TiTe₂ (titanium ditelluride), sheet / PBE+SOC / density of states N(E) averaged over approximately E_F ± 0.2 eV 0.496 states/eV per atom
VRuO₄ (space group Cmmm), +1.5% (001) biaxial strain / PBEsol / density of states N(E) averaged over approximately E_F ± 0.2 eV 0.536 states/eV per atom / E(ε) − E(0) 6.262 meV atom⁻¹ / average in-plane stress (tensile positive) 7.007 GPa
Ga4C (space group P-43m), at 6 GPa / LDA+SOC / density of states N(E) averaged over approximately E_F ± 0.2 eV 0.306 states/eV per atom
ordered Ge₀.₆₂₅Sn₀.₃₇₅ (space group Amm2), at a pressure of 5 GPa / SCAN (remark: doubtful) / density of states N(E) averaged over approximately E_F ± 0.2 eV 0.051 states/eV per atom
ZrTi3NbN5 (space group I4mm), +1.5% biaxial strain in the (001) plane / r2SCAN / density of states N(E) averaged over approximately E_F ± 0.2 eV 0.426 states/eV per atom / E(ε) − E(0) 8.789 meV atom⁻¹ / average in-plane stress (tensile positive) 8.903 GPa
HfTaC2 (space group P-4m2) / r²SCAN+rVV10 / density of states N(E) averaged over approximately E_F ± 0.2 eV 0.303 states/eV per atom / ⟨v_F⟩ 6.421 10⁵ m/s
beta-tin Si (space group I41/amd), -2.4% uniaxial strain along [110] / GFN1-xTB (tight binding) / density of states N(E) averaged over approximately E_F ± 0.2 eV 0.520 states/eV per atom / ⟨v_F⟩ 8.061 10⁵ m/s / E(ε) − E(0) 5.046 meV atom⁻¹ / applied uniaxial stress (σ > 0 for tension) -3.947 GPa
SnInAu₂Ni (space group P3m1), at a pressure of 3 GPa / PBE / density of states N(E) averaged over approximately E_F ± 0.2 eV 0.405 states/eV per atom
NiPtTi₂Si₄ (space group Pm) / PW91 / density of states N(E) averaged over approximately E_F ± 0.2 eV 0.378 states/eV per atom
ZnMn (space group Pm-3m), +2% (110) biaxial strain / PBEsol / density of states N(E) averaged over approximately E_F ± 0.2 eV 0.529 states/eV per atom / ⟨v_F⟩ 2.859 10⁵ m/s / largest atomic spin magnetic moment 2.853 μ_B / E(ε) − E(0) 8.496 meV atom⁻¹ / average in-plane stress (tensile positive) 5.067 GPa; vs experimental value: unstrained Mn0.50Zn0.50 (alloy, β1, CsCl type, Pm-3m): ordered moment = 3.4 μB (for Mn, canted, total Mn moment, neutron diffraction)
TiAlGeN (space group P-6m2) / LDA (remark: doubtful) / density of states N(E) averaged over approximately E_F ± 0.2 eV 0.322 states/eV per atom
W₂Zr (space group Fd-3m), +1.5% (001) biaxial strain / r2SCAN / density of states N(E) averaged over approximately E_F ± 0.2 eV 0.427 states/eV per atom / E(ε) − E(0) 7.836 meV atom⁻¹ / average in-plane stress (tensile positive) 4.517 GPa